DFT results

At the DFT-r2SCAN level, F_O in low-density a-InGaZnO₄ (5.53 g/cm³) (charge +1, as a fluoride ion, with F bonded to Ga at 1.88 Å, Zn at 2.04 Å, In at 2.35 Å) (remark: a learned potential made the glass) shows a harmonic frequency of the defect's highest localized mode with the host clamped of 479 cm^-1 and a Bader charge on that F atom of -0.80 e.